First-principles data

LAK run on cubic Laves phase HfW2, Re substitutional on W (Re_W), site fraction 1/16 finished: DOS near EF (about ±0.4 eV) = 0.379 states/eV per atom
AM05 run on hafnium tungsten bismuth antimonide Hf6W6BiSb3 (R3, No. 146) finished: DOS near EF (about ±0.4 eV) = 0.583 states/eV per atom
optB88-vdW run on FeB-type HfSi finished: DOS near EF (about ±0.4 eV) = 0.283 states/eV per atom
PBE run on intermetallic Mo6IrCu (P4/mmm, No. 123), neutral Mo vacancy (V_Mo) (next to 4 Ir and 8 Mo), 32-atom supercell finished: DOS near EF (about ±0.4 eV) = 0.864 states/eV per atom
r2SCAN+rVV10 run on intermetallic FePd (R-3m, No. 166), Ag substitutional on Pd (Ag_Pd), 25% Ag doping finished: DOS near EF (about ±0.4 eV) = 0.772 states/eV per atom, spin polarization near EF = -66.12 %, net magnetic moment of the simulation cell (spin only) = 13.1 Bohr magnetons, maximum site-projected spin moment = 3.166 Bohr magnetons
LDA run on Ni (Fm-3m), neutral H interstitial, 27-atom cell finished: DOS near EF (about ±0.4 eV) = 1.453 states/eV per atom, spin polarization near EF = -61.47 %, net magnetic moment of the simulation cell (spin only) = 15.61 Bohr magnetons, maximum site-projected spin moment = 0.612 Bohr magnetons
r2SCAN run on IrPtPd2Si4 (Pm), Cd substituting for Pd (next to 2 Pd, 2 Pt and 6 Si), 12.5% Cd finished: DOS near EF (about ±0.4 eV) = 0.229 states/eV per atom
PBE run on Ge finished: DOS near EF (about ±0.4 eV) = 0.048 states/eV per atom, maximum phonon frequency at Γ (simulation cell) = 272.0 cm-1
WC run on tantalum titanium molybdenum carbide Ta2TiMoC2 (P3m1, No. 156) finished: DOS near EF (about ±0.4 eV) = 0.529 states/eV per atom
r2SCAN run on indium gallium aluminum antimonide InGaAl2Sb4 (P222, No. 16), Cd substitutional on In (Cd_In), 25% Cd doping finished: DOS near EF (about ±0.4 eV) = 0.333 states/eV per atom
PBE run on In6N5P (P3m1), Sn substituting for In (site 1 of 6), 5.56% Sn finished: DOS near EF (about ±0.4 eV) = 0.061 states/eV per atom
r2SCAN run on hafnium zirconium vanadium nitride Hf2ZrVN4 (Cmmm, No. 65) finished: DOS near EF (about ±0.4 eV) = 0.267 states/eV per atom, spin polarization near EF = 0.18 %, maximum site-projected spin moment = 1.665 Bohr magnetons
PBEsol run on Sn6As3I2Cl (C2/m, No. 12) finished: DOS near EF (about ±0.4 eV) = 0.138 states/eV per atom
PBE run on TiSTe, neutral Te vacancy (V_Te) in a sheet, +3% in-plane biaxial strain, 36-atom supercell finished: DOS near EF (about ±0.4 eV) = 0.468 states/eV per atom, net magnetic moment of the simulation cell (spin only) = 0.000 Bohr magnetons, maximum site-projected spin moment = 0.000 Bohr magnetons
PBE run on WGe2SiO8 (Cmm2, No. 35), neutral O vacancy (V_O) (site 2 of 4), 24-atom supercell finished: DOS near EF (about ±0.4 eV) = 0.178 states/eV per atom
optB88-vdW run on HfZrMo4 (F-43m) finished: DOS near EF (about ±0.4 eV) = 0.631 states/eV per atom
r2SCAN run on C15 ZrMo2 (Fd-3m, No. 227) finished: DOS near EF (about ±0.4 eV) = 0.548 states/eV per atom
PBEsol run on NaCl-type SnSb, Bi substitutional on Sn (Bi_Sn), site fraction 1/16 finished: DOS near EF (about ±0.4 eV) = 0.473 states/eV per atom
r2SCAN run on Pd6Si2Ge (P3, No. 143), neutral Si vacancy (V_Si) (site 2 of 2), 27-atom supercell finished: DOS near EF (about ±0.4 eV) = 0.325 states/eV per atom
PW91 run on hafnium zirconium titanium nitride Hf2Zr2TiN5 (R-3m, No. 166), B substitutional on N (B_N) (next to 3 Hf and 3 Zr), 6.67% B doping finished: DOS near EF (about ±0.4 eV) = 0.330 states/eV per atom
r2SCAN run on ordered Sn0.25Si0.25Ge0.5 (R3m, No. 160), In substitutional on Sn (In_Sn), site fraction 1/7 finished: DOS near EF (about ±0.4 eV) = 0.114 states/eV per atom
PBEsol run on Si5C (Imm2, No. 44), B substitutional on C (B_C), 11.1% B doping finished: DOS near EF (about ±0.4 eV) = 0.088 states/eV per atom
PBE run on Sb2AsPF (C2/m, No. 12) finished: DOS near EF (about ±0.4 eV) = 0.165 states/eV per atom
r2SCAN run on hafnium aluminum nitride Hf4AlN3 (P63/mmc, No. 194) finished: DOS near EF (about ±0.4 eV) = 0.231 states/eV per atom